DFT results

We ran r2SCAN on aluminum indium antimonide (Al11InSb12) (Cm) (remark: doubtful: it includes the strain energy of another functional's geometry) and found that its enthalpy of mixing ΔH_mix from the Cmcm end members InSb and AlSb is 10.69 meV/atom.